Computed values

sodium periodate (space group P2<sub>1</sub>/c), species: O2, start: crystal; DFT-r2SCAN (remark: the crystal is unstable); O<sub>2</sub> removal energy averaged over the entire O<sub>2</sub> content 0.56 eV per molecule